With r2SCAN meta-GGA, we obtain for the (010) surface of Cr3C (Pnma) (13.2 Å film) a work function φ of 4.2 eV.
Calculations on the (100) surface of Pt3Ni7 (C2/m) (12.8 Å film) with DFT (PBEsol) yield a work function φ of 4.9 eV.
With HISS, we obtain for a slab cut parallel to the (001) plane of Sr3AgIn (~11 Å thick ({110} of the parent tetragonal lattice), outermost In replaced by Sn) a work function φ of 3.0 eV.
Calculations on the (110) surface of AuIn6Bi2 (P2/m) (7.6 Å film) with DFT-LDA yield a work function φ of 4.2 eV.
Calculations on a slab cut parallel to the (10-10) plane of SrAl (film thickness ~12 Å) with r2SCAN meta-GGA yield a work function φ of 2.7 eV.
With HSE06 hybrid DFT, we obtain for the (10-10) surface of Y3Cu2In3 (P-62m) (19.4 Å film) a work function φ of 3.4 eV.
Calculations on a slab cut parallel to the (101) plane of Th2Ge (film thickness ~12 Å) with SG4 yield a work function φ of 2.9 eV.
With DFT (PBEsol), we obtain for the ordered Sr0.5Ca0.5Si2 (100) surface (#119) (6.5 Å thick layer) a work function φ of 3.6 eV.
Calculations on the (001) surface of Pd4Te (P-421c) (8.6 Å film) with HSE06 hybrid DFT yield a work function φ of 4.8 eV.
Calculations on the (101) surface of Ca2Rh (I4/mcm) (11.5 Å film) with SOGGA yield a work function φ of 2.9 eV.
With vdW-DF3-opt2, we obtain for the (11-20) surface of Sc4InSnC2 (P-6m2) (8.3 Å film) a work function φ of 3.4 eV.
With r2SCAN+rVV10+SOC, we obtain for the AuCu2 (001) surface (#141) (11.5 Å thick layer) a work function φ of 4.9 eV.
Calculations on the MgV5Ru6 (001) surface (#71) (18.9 Å thick layer) with r2SCAN meta-GGA yield a work function φ of 4.8 eV.
Calculations on the IrB (100) surface (#63) (10.1 Å thick layer) with r2SCAN meta-GGA yield a work function φ of 5.0 eV.
Calculations on the (11-20) surface of NbMoN2 (P63/mmc) (5.8 Å film) with DFT-LDA yield a work function φ of 3.8 eV.
With PBEsol+D3(BJ), we obtain for the Ag2SiTe3 (010) surface (#44) (19.4 Å thick layer) a work function φ of 4.7 eV.
With HSE06 hybrid DFT, we obtain for the AgIn (10-10) surface (#191) (13.1 Å thick layer) a work function φ of 4.1 eV.
Calculations on the Zn2In3 (100) surface (#127) (10.8 Å thick layer) with HISS yield a work function φ of 4.2 eV.
With TM, we obtain for the MgCoGa2 (010) surface (#14) (3.6 Å thick layer) a work function φ of 4.2 eV.
With r2SCAN+D4, we obtain for a sheet of AgBrCl (P21/m) (2 layers) a work function φ of 6.7 eV.
With WC, we obtain for the Rh4Pt5Zn (101) surface (#123) (5.4 Å thick layer) a work function φ of 5.0 eV.
With DFT (PBEsol), we obtain for the (101) surface of BaLa2O2 (I4/mmm) (8.1 Å film) a work function φ of 2.3 eV.
With DFT (PBEsol), we obtain for a slab cut parallel to the (11-20) plane of YHfP2 (thickness t ≈ 8 Å (ordered-cell indices)) a work function φ of 3.8 eV.
With DFT (PBEsol), we obtain for the WCo5 (10-10) surface (#189) (7.5 Å thick layer) a work function φ of 4.7 eV.